crystal; system; method; remark; ¹⁷O quadrupolar coupling constant C_Q [MHz]; electric field gradient asymmetry parameter
a-InGaZnO4; O atom (bonded to 3 In at 2.06 to 2.13 Å), sample 4, generated by quenching, no defect introduced; DFT-r2SCAN; "such values missed their lab check; a learned potential made the glass"; 4.75; 0.41